Calculated properties

Within r²SCAN+rVV10, the band of the O-H stretch of weakly hydrogen-bonded OH bonded to Si (the higher in wavenumber of 2 such; one mode per cell) at the reacting site before the step O-SiMe3* + Sn(NMe2)4 → O-Sn(NMe2)3* + SiMe3(NMe2) (earlier: SiMe3(NMe2) binds at O-H and loses NMe2 as HNMe2) on hydroxylated (101) face of α-cristobalite SiO₂ with 4.9 OH nm⁻² present as single silanols (A_cell = 1.6 nm²) is found to have an average length of the bonds undergoing the stretching vibration of 0.964 Å, a longitudinal interatomic force constant (Cartesian IFC) of the bond of 48.9 eV/Å² and a H···O hydrogen-bond length of 2.42 Å.
Within r²SCAN+rVV10, the band of the N-H stretch of hydrogen-bonded NH2 bonded to Hf and Si (one mode per cell) at the reacting site before the step N-HfCl3* + NH3 → N-HfCl2(NH2)* + HCl (earlier: HfCl4 binds at N-H and loses Cl as HCl) on β-Si3N4(0001) with 6.0 NH2 and 6.0 NH per nm² (1.5 nm² cell) is found to have an average length of the bonds undergoing the stretching vibration of 1.026 Å, a longitudinal interatomic force constant (Cartesian IFC) of the bond of 36.2 eV/Å² and a H···Cl hydrogen-bond length of 2.21 Å.